GGA-PBEsol run on V3S4 [P63/m], I substituting for S (4-fold site), 1 in 16 finished: substitution energy E_sub = 1.5 eV